Mg₃AsP (#67), superlattice with a 1 + 1 repeat; PBEsol; mean distance from P to its 6 nearest neighbours 2.595 Å